Calculated properties

HSE06 ΔSCF on r²SCAN geometries run on 4H-silicon carbide, interstitial tungsten, 4H polytype, charge +2, atom: W with 6 C at 2.09 to 2.42 Å and 6 Si at 2.24 to 2.66 Å, part of the defect (remark: such values missed their lab check, which had only other elements) finished: core-level W 4f binding-energy shift (relative to interstitial W at charge 0) = 2.39 eV
r²SCAN ΔSCF on HSE06+D3(BJ) geometries run on a-HfO2/1L-WSe2 heterostructure, W atom (bonded to 5 Se at 2.49 to 2.54 Å and 1 W at 3.09 Å; 2.5 Å from the defect's centre; 3.1 Å into the monolayer WSe2 from the interface) at a Se vacancy (charge -1; spin moment 1 μB; 1.6 Å into the monolayer WSe2 from the interface) in a stack (remark: atoms' shifts narrowly missed their lab check; one small model of the interface; the mean of any spin-split line) finished: core-level W 4f binding-energy shift (relative to the same atom without the defect) = -0.71 eV
PBEsol ΔSCF on r²SCAN geometries run on 2H-tungsten disulphide (P63/mmc), sulfur monovacancy next to chlorine at the sulfur position, 2H polytype, at the measured lattice, charge -1, atom: W with 4 S at 2.37 to 2.39 Å and 1 Cl at 2.43 Å, 2.4 Å from the defect (remark: such values missed their lab check, which had only other elements) finished: core-level W 4f binding-energy shift (relative to the perfect crystal) = -1.01 eV
LAK ΔSCF on r²SCAN geometries run on sandwich of non-crystalline Al2O3 between tungsten (110) slabs enriched in oxygen by 6.2 atoms per nm², W atom (bonded to 1 O at 2.06 Å and 10 W at 2.69 to 3.25 Å; bonded to the added O; 4.4 Å into the electrode from the electrode's outer plane) at interstitial O (3.3 Å into the electrode from the electrode's outer plane) in a stack (remark: atoms' shifts narrowly missed their lab check; one small model of the interface; the stack has a lower, rebuilt form) finished: core-level W 4f binding-energy shift (relative to the same atom without the defect) = 0.24 eV
PBEsol ΔSCF on HSE06+D3(BJ) geometries run on a-Al2O3/1L-WSe2 heterostructure, W atom (bonded to 6 Se at 2.52 to 2.53 Å; 3.2 Å into the monolayer WSe2 from the interface) in a stack (remark: atoms' shifts narrowly missed their lab check; one small model of the interface) finished: core-level W 4f binding-energy shift (relative to the mean line inside the monolayer WSe2) = 0.01 eV, initial-state part of the W 4f shift (relative to the mean line inside the monolayer WSe2) = 0.01 eV, final-state (screening) part of the W 4f shift (relative to the mean line inside the monolayer WSe2) = 0.00 eV
HSE06 ΔSCF on r²SCAN geometries run on InGaZnO4 (P2/m), Li on Zn's site next to W on In's site, Ga and Zn ordered in rows, charge +2, on the In site with 6 O at 2.15 to 2.21 Å, atom: W with 6 O at 1.84 to 2.06 Å, part of the defect (remark: such values missed their lab check, which had only other elements) finished: core-level W 4f binding-energy shift (relative to W on Ga's site at charge +3) = -0.70 eV
PBEsol ΔSCF on r²SCAN geometries run on 2H-WSe2 (P63/mmc), Cl on Se's site, 2H polytype, at the measured lattice, charge +1, atom: W with 1 Cl at 2.47 Å and 5 Se at 2.51 to 2.53 Å, 2.5 Å from the defect (remark: such values missed their lab check, which had only other elements) finished: core-level W 4f binding-energy shift (relative to the perfect crystal) = 0.61 eV